CoSi2(111) without adsorbates, its outer trilayer consisting of one Co plane between two Si planes, surface Si atom (bonded to 3 Co and 3 Si, and to O of the adsorbate; 0.1 Å below the adsorbate-free surface's top heavy atom) beside intact adsorbed HCOOH, coverage 0.91 × 10¹⁴ cm⁻² by r²SCAN+rVV10 (remark: at best metastable, as a reacted form is lower) → distance from Si to its nearest bonded Co neighbour 2.26 angstrom, longest Si-Co bond distance 2.28 angstrom, minimum bond distance r_min(Si–Si) 2.57 angstrom, longest Si–Si bond length 2.59 angstrom, d(Si–O_ads) 1.84 angstrom